Computed values

interstitial Al atom in organosilicate glass (SiCOH) with one methyl per three Si atoms, defect charge 0, ensemble average over cells by PBEsol on r2SCAN geometries (remark: not checked against measurements; the glass is a bond-switching model; a lower path may be missing) -> activation barrier for moving 10 Å from the ground-state site 1.94 eV